La3FeAl3Si2 (lanthanum iron aluminum silicide) (P-62m) by HISS => calculated band gap 0.00 eV
Mn2Pt5Zn (Pbam), (100) surface, 13.6 Å film by r2SCAN => density of states N(E) averaged over approximately E_F ± 0.2 eV 0.522 states/eV per atom, spin polarization around the Fermi energy 0.79 %, max. atomic spin moment m_s 4.341 Bohr magnetons
NaAg2TlSe2 (sodium silver thallium selenide) (P-3m1) by WC => calculated band gap 0.00 eV
Ga2Ag2Se3Te (C2), antimony at the selenium position (site 1 of 2), 1 in every 12 substituted by r2SCAN (remark: doubtful) => cell parameter a 12.97 Å, length of lattice vector b 6.005 Å, lattice constant c 6.157 Å